Simulation summary

Within RPBE, yttrium solute at the Σ3[1-10](111) symmetrical tilt grain boundary in body-centered cubic molybdenum (one solute atom per 0.69 nm²) (remark: the same calculation in r2SCAN missed its lab check) is found to have a segregation energy at the most stable site, relative to a substitutional site in bulk Mo (negative = favorable segregation) of -1.19 eV.